{"compound": "SrCaSn2Te2S2", "space_group": "P2/m", "method": "PET-OMat-S (machine-learned potential)", "remark": "doubtful: the cell and its end members may not have kept one structure", "mixing energy relative to SrCaSn2Te4 and SrCaSn2S4 in the P2/m structure [meV/atom]": 107.2}